Computed values

DFT (PBEsol) gives Y2Sc3N5 (R-3m, #166) a lattice parameter a of 3.275 Å, a length of lattice vector c of 40.09 Å, a crystallographic density Dx of 5.120 g/cc and an average nearest-neighbor distance ⟨dNN⟩ of 2.306 Å.
r2SCAN meta-GGA predicts that K3LaBr6 (Fm-3m, #225) has a lattice parameter a of 11.99 Å, a crystallographic density Dx of 2.834 g/cc and an average nearest-neighbor distance ⟨dNN⟩ of 3.192 Å.
DFT (PBE) predicts that CoFe (C2/m, #12) (+4.5% uniaxial strain along [010]) has a lattice parameter a of 4.881 Å, a b-axis length of 8.361 Å, a length of lattice vector c of 4.877 Å, a crystallographic density Dx of 8.193 g/cc, an average nearest-neighbor distance ⟨dNN⟩ of 2.433 Å and a shortest bond length from Co to its first coordination sphere of 2.423 Å. As measured, unstrained CoFe (phase not stated) has a density of 8031 kg/m³.
DFT (PBEsol) predicts that InGaNAs (P3m1, #156) (+2% uniaxial strain along [0001]) has a lattice parameter a of 3.730 Å, a length of lattice vector c of 6.311 Å, a crystallographic density Dx of 5.971 g/cc, an average nearest-neighbor distance ⟨dNN⟩ of 2.138 Å, a shortest bond length from As to its first coordination sphere of 2.391 Å and a maximum distance from As to its first-shell neighbors of 2.680 Å.
DFT (PBEsol) predicts that Sr2SnZrO6 (Pmm2, #25) (at 4 GPa) has a lattice parameter a of 4.075 Å, a b-axis length of 8.093 Å, a length of lattice vector c of 4.081 Å, a crystallographic density Dx of 5.936 g/cc, an average nearest-neighbor distance ⟨dNN⟩ of 2.176 Å and a shortest bond length from Sn to its first coordination sphere of 2.002 Å.
r2SCAN meta-GGA gives Hf2ZrTiO8 (Cm, #8) (-2% biaxial strain in the (010) plane) a lattice parameter a of 10.82 Å, a b-axis length of 4.007 Å, a length of lattice vector c of 7.712 Å, a crystallographic density Dx of 6.624 g/cc, an average nearest-neighbor distance ⟨dNN⟩ of 1.984 Å and a shortest bond length from Ti to its first coordination sphere of 1.896 Å.
r2SCAN meta-GGA predicts that Mg4SnSiO8 (F-43m, #216) has a lattice parameter a of 8.345 Å, a crystallographic density Dx of 4.252 g/cc and an average nearest-neighbor distance ⟨dNN⟩ of 1.867 Å.
DFT (PBE) predicts that HfTiO4 (Cm) has a lattice parameter a of 12.88 Å, a b-axis length of 3.895 Å, a length of lattice vector c of 6.817 Å, a crystallographic density Dx of 5.905 g/cc, an average nearest-neighbor distance ⟨dNN⟩ of 1.916 Å and an angle β between the conventional lattice vectors a and c of 107.3 degrees. In the lab, HfTiO4 (Pbcn) shows a density of 7.21 g/cm³.
DFT (PBEsol) gives Ca3MnO4 (C2/m, #12) (-0.5% biaxial strain in the (010) plane) a lattice parameter a of 10.87 Å, a b-axis length of 3.332 Å, a length of lattice vector c of 5.713 Å, a crystallographic density Dx of 3.894 g/cc, an average nearest-neighbor distance ⟨dNN⟩ of 2.302 Å and a shortest bond length from O to its first coordination sphere of 2.283 Å.
rev-vdW-DF2 gives Al2PBr (P-6m2) a lattice parameter a of 3.799 Å, a length of lattice vector c of 16.34 Å, a crystallographic density Dx of 2.681 g/cc and an average nearest-neighbor distance ⟨dNN⟩ of 2.427 Å.
DFT (PBE) predicts that a sheet of WMoSe3Te has a lattice parameter a of 3.383 Å, a b-axis length of 5.842 Å, an average nearest-neighbor distance ⟨dNN⟩ of 2.574 Å and a height difference Δz between the highest and lowest atoms of 3.558 Å.
DFT (PBEsol) predicts that V2RuNiSi2 (R3m, #160) has a lattice parameter a of 3.981 Å, a length of lattice vector c of 19.03 Å, a crystallographic density Dx of 6.062 g/cc and an average nearest-neighbor distance ⟨dNN⟩ of 2.398 Å.